Calculated properties

InAl4P3As2 (R3m), (11-20) surface, 8.0 Å film | PBE | EA: 4.16 eV